PW91 gives Zn3Hg3Be2S8 [P3m1, #156] (remark: doubtful: the gap is so narrow that the bands may be inverted) an average electron effective mass of 0.11 m₀.
DFT-PBEsol gives Al3P2As [C222, #21] an average electron effective mass of 0.30 m₀.
DFT-PBE gives Tl2CdSe2O6 [R-3m] (on the lattice of K2CdSe2O6) (remark: doubtful) an average electron effective mass of 0.79 m₀.
DFT-PBE gives AlAsO4 [P3221] an average electron effective mass of 0.53 m₀.
DFT (LDA) gives matlockite (PbFCl) (-3% biaxial strain in the (001) plane) an average electron effective mass of 0.46 m₀.
WC gives a sheet of CdSnSe2 an average electron effective mass of 0.32 m₀.
AM05 predicts that SnGeSi2O8 [Imm2, #44] (+1.5% uniaxial strain along [010]) has an average electron effective mass of 0.30 m₀.
DFT-PBE predicts that Sc3InN4 [C2/m] has an average electron effective mass of 0.48 m₀.
TASK gives InKS2 [R-3m, #166] (-0.75% biaxial strain in the (0001) plane) an average electron effective mass of 0.51 m₀.
DFT-PBEsol predicts that antifluorite Be2C (-1.5% uniaxial strain along [111]) has an average electron effective mass of 0.30 m₀.
DFT-PBEsol gives Al4CdO7 [C2/c, #15] (+2.4% uniaxial strain along [100], other dimensions held) an average electron effective mass of 0.39 m₀.
DFT (r2SCAN) gives GeSi2O6 [C222, #21] an average electron effective mass of 0.53 m₀.
DFT-PBE gives NaCa2Nb3O10 [P4/mmm] an average electron effective mass of 0.47 m₀.
DFT (LDA) predicts that a sheet of MoSSe (-0.8% uniaxial strain in its plane, at right angles to a shortest lattice vector) (remark: doubtful) has an average electron effective mass of 0.68 m₀.
DFT-PBE gives Al5YN6 [P3m1, #156] (+3% biaxial strain in the (11-20) plane) an average electron effective mass of 0.33 m₀.
SCAN predicts that NaTlZn2F6 [Pmm2] has an average electron effective mass of 0.61 m₀.
revPBE gives AlGaInN3 [Cm, #8] (-2.4% biaxial strain in the (010) plane) an average electron effective mass of 0.18 m₀.
mBJ predicts that Sn3SiO8 [R-3, #148] (+3% uniaxial strain along [11-20], other dimensions held) has an average electron effective mass of 0.24 m₀.
DFT (LDA) gives Zn2STe [P-4m2, #115] (-2.25% biaxial strain in the (110) plane) an average electron effective mass of 0.10 m₀.
DFT (LDA) predicts that AlScN2 [C2/m, #12] has an average electron effective mass of 0.33 m₀.
DFT-PBEsol predicts that Sn2MgTeO6 [Fm-3m, #225] has an average electron effective mass of 0.49 m₀.
DFT-PBEsol predicts that GeSn5N8 [Pm, #6] (remark: doubtful: the gap is so narrow that the bands may be inverted) has an average electron effective mass of 0.11 m₀.
GLLB-SC gives Ge4SSe3 [Pm, #6] (+2% biaxial strain in the (001) plane) (remark: doubtful) an average electron effective mass of 0.28 m₀.
DFT-PBE gives WSnO5 [Pm, #6] (+1.8% shear strain between [100] and [010]) (remark: doubtful: the cells may differ in a second way, such as a distortion that only some of them made, so their differences needn't come from the stated change) an average electron effective mass of 0.56 m₀.
PBE+D3(BJ) gives Zn3CdO4 [Cm, #8] (+2% uniaxial strain along [100], other dimensions held) an average electron effective mass of 0.09 m₀.
DFT (LDA) predicts that Sn4S2SeTe [Pm] has an average electron effective mass of 0.25 m₀.
revTPSS gives IF3 [Cmc21] (+1.5% shear strain between [001] and [010]) an average electron effective mass of 2.85 m₀.
DFT (r2SCAN) gives AuLiO [Fddd, #70] an average electron effective mass of 1.25 m₀.
optB88-vdW gives SnMgO2 [Pm, #6] (at 5 GPa) an average electron effective mass of 0.53 m₀.
DFT-PBE gives TiZr2Sr3O9 [Cmmm, #65] an average electron effective mass of 0.67 m₀.
DFT-PBE predicts that pre-perovskite TiPbO3 [I4/m, #87] (+1.5% biaxial strain in the (001) plane) has an average electron effective mass of 1.09 m₀.
DFT (r2SCAN) predicts that Ba2SrTi3O9 [Cmmm] (-2% biaxial strain in the (001) plane) has an average electron effective mass of 0.62 m₀.